Simulation summary

DFT (LDA) run on wurtzite ZnO with Mg on 50% of the cation sites, with the dopants filling whole columns along c, stress-free, Zn24Mg24O48 cell (remark: not checked against measurements) finished: electromechanical coupling kt² = 14.9 %
hybrid DFT (HSE06) run on O-substituted wurtzite Al0.83Sc0.17N (anion-site fraction 6.25%) with compensating cation vacancies (cation-site fraction 2.08%), zero stress, one Al39Sc8N45O3 special quasirandom structure (SQS) (remark: the same calculation in r2SCAN+rVV10 missed its lab check) finished: electromechanical coupling kt² = 15.5 %
DFT (r2SCAN) run on wurtzite AlN alloyed with Mg and Hf at 8.33% and 8.33% of the cation sites, respectively, (0001) film, in-plane biaxial strain +1%, a single quasi-random Al40Mg4Hf4N48 configuration (remark: the same calculation in r2SCAN+rVV10 missed its lab check) finished: electromechanical coupling kt² = 13.8 %
DFT-PBEsol run on wurtzite AlN with silicon substituted on 18.8% of cation sites and a compensating cation-vacancy concentration of 6.25% of cation sites, zero stress, one Al36Si9N48 special quasirandom structure (SQS) (remark: the same calculation in r2SCAN+rVV10 missed its lab check) finished: electromechanical coupling kt² = 7.9 %
DFT (r2SCAN) run on wurtzite AlN with Zn on 8.33% of the cation sites and Zr on 8.33% of the cation sites, (0001) film at -2% biaxial strain, one quasi-random Al40Zn4Zr4N48 cell (remark: the same calculation in r2SCAN+rVV10 missed its lab check) finished: electromechanical coupling kt² = 4.6 %
DFT (LDA) run on wurtzite AlN alloyed with Ca and Ge at 4.17% and 4.17% of the cation sites, respectively, zero stress, one Al44Ca2Ge2N48 special quasirandom structure (SQS) (remark: the same calculation in r2SCAN+rVV10 missed its lab check) finished: electromechanical coupling kt² = 7.9 %
r²SCAN+rVV10 run on wurtzite GaN with Y on 16.7% of the cation sites, (0001) film at -3% biaxial strain, one quasi-random Ga40Y8N48 cell (remark: not checked against measurements) finished: electromechanical coupling kt² = 1.3 %
hybrid DFT (HSE06) run on wurtzite Al0.67Sc0.33N with Zn on 4.17% of the cation sites and O on 4.17% of the anion sites, stress-free, one quasi-random Al30Sc16Zn2N46O2 cell (remark: the same calculation in r2SCAN+rVV10 missed its lab check) finished: electromechanical coupling kt² = 26.3 %